First-principles data

crystal, symmetry, case, method, remark, calculated minimum vertical band gap [eV]
monoclinic Cd3In2SnO8, "Cm, No. 8", (010) in-plane biaxial strain of +0.8%, PBEsol, doubtful: the gap is so narrow that the bands may be crossed or inverted, 0.247